Computed values

formula, case, theory, remark, "activation energy of the defect's diffusivity (charge +2, 100 to 400 °C) [eV]", "log10 of the diffusivity's Arrhenius prefactor in cm²/s (charge +2, 100 to 400 °C)"
oxygen vacancy in 10:1:1 amorphous In-Ga-Zn oxide (In:Ga:Zn cation ratio), 177-atom sample no. 1, HISS + transition-state theory with r2SCAN prefactors, a learned potential made the glass; not checked against measurements; a lower path may be missing, 1.72, -2.1